Formula, Space group, System, observed, Method, Result
lithium molybdate, P1̄, -, Li2MoO4 (R-3): density 3.03 g/cm³ (single crystal), DFT-PBEsol, density ρ 3.07 g cm⁻³
ZrPtBe, P6₃/mmc, no spin, -, DFT-r2SCAN, density ρ 10.39 g cm⁻³; cohesive energy of the solid 5.87 eV atom⁻¹; density of states at the Fermi level 0.59 per eV per atom
GdCo₂Ga₃, P6/mmm, -, -, DFT-r2SCAN, density ρ 8.62 g cm⁻³; energy relative to the most stable decomposition products 65 meV per atom; cohesive energy of the solid 4.04 eV atom⁻¹; density of states at the Fermi level 0.55 per eV per atom
rock-salt LuS, Fm-3m, -, -, DFT-PBE, density ρ 8.81 g cm⁻³; energy relative to the most stable decomposition products -99 meV per atom; cohesive energy of the solid 5.43 eV atom⁻¹; density of states at the Fermi level 0.43 per eV per atom
YCo₂Si₂, I4/mmm, -, -, DFT-PBE, density ρ 5.95 g cm⁻³; energy relative to the most stable decomposition products -84 meV per atom; cohesive energy of the solid 5.50 eV atom⁻¹; density of states at the Fermi level 0.55 per eV per atom
Cs₂TlBiCl₆, Fm3̄m, -, -, r2SCAN+rVV10, density ρ 4.09 g cm⁻³; energy relative to the most stable decomposition products 34 meV per atom; cohesive energy of the solid 3.14 eV atom⁻¹
DyRhP, P-6m2, -, -, DFT-r2SCAN, density ρ 8.91 g cm⁻³; energy relative to the most stable decomposition products 40 meV per atom; density of states at the Fermi level 0.52 per eV per atom
NiS₄, P1̄, -, -, r2SCAN+rVV10, density ρ 3.18 g cm⁻³; cohesive energy of the solid 3.55 eV atom⁻¹
KCoO₂, C2/c, -, "KCoO2 (tetragonal, P4/nmm): density 3.65 g/cm³ (powder, directly measured, not X-ray density)", r2SCAN+U, density ρ 3.24 g cm⁻³
FeAlMoO₆, Immm, -, -, DFT-PBE, density ρ 1.79 g cm⁻³; energy relative to the most stable decomposition products 115 meV per atom; cohesive energy of the solid 5.68 eV atom⁻¹
ScZrCoSi₂, C2/m, -, -, DFT-r2SCAN, density ρ 5.19 g cm⁻³; cohesive energy of the solid 5.59 eV atom⁻¹; density of states at the Fermi level 0.554 per eV per atom
AcSI, R3̄m, -, -, DFT-r2SCAN, density ρ 5.36 g cm⁻³; energy relative to the most stable decomposition products -40 meV per atom; cohesive energy of the solid 4.85 eV atom⁻¹
CrSeCl, P3m1, -, -, DFT-r2SCAN, density ρ 4.05 g cm⁻³; energy relative to the most stable decomposition products -19 meV per atom; cohesive energy of the solid 3.60 eV atom⁻¹
chromium(II) bromide, C2/m, -, density 4.356 g/cm³, r2SCAN+U+rVV10, density ρ 4.39 g cm⁻³; energy relative to the most stable decomposition products -79 meV per atom
RbLiY₂Te₄, R3̄m, -, -, DFT-r2SCAN, density ρ 4.88 g cm⁻³; energy relative to the most stable decomposition products 4 meV per atom; cohesive energy of the solid 4.05 eV atom⁻¹
CsPb2BrF4, P4/mmm, -, -, r2SCAN+rVV10, density ρ 6.63 g cm⁻³; energy relative to the most stable decomposition products 43 meV per atom; cohesive energy of the solid 3.92 eV atom⁻¹